{"formula": "hydrogen-terminated silicon (100)-(2×1) with one hydrogen atom at each end of every dimer", "case": "band of the symmetric C-H stretch of CH2 bonded to C and Si (mixed with the symmetric C-H stretch of CH2 bonded to two C; one mode per cell) at the reacting site after the step Si-H* + Si(nPr)Cl3 → Si-Si(nPr)Cl2* + HCl, 1.2 nm² per periodic cell", "xc": "DFT (PBEsol)", "remark": "not checked against measurements; the product may have lower forms", "infrared intensity per cell for polarization perpendicular to the surface [km/mol]": 2.3}
{"formula": "(101)-oriented alpha-cristobalite SiO2 with 4.9 Q3 Si-OH surface sites per nm²", "case": "band of the antisymmetric deformation of CH3 bonded to Si (4 modes per cell) at the reacting site after the step O-H* + SiMe3(OEt) → O-SiMe2(OEt)* + CH4, 1.6 nm² per periodic cell", "xc": "DFT (PBEsol)", "remark": "not checked against measurements; the product may have lower forms", "infrared intensity per cell for polarization perpendicular to the surface [km/mol]": 6.7}
{"formula": "β-Si3N4(0001) with NH2 and NH coverages of 6.0 and 6.0 nm⁻²", "case": "band of the N-H stretch of weakly hydrogen-bonded NH2 bonded to Si (one mode per cell) at the reacting site after the step N-H* + HfI4 → N-HfI3* + HI, 1.5 nm² per periodic cell", "xc": "DFT (PBEsol)", "remark": "not checked against measurements; the product may have lower forms; rough, from few k-points", "integrated IR absorption intensity per cell, summed over both in-plane polarisations [km/mol]": 100}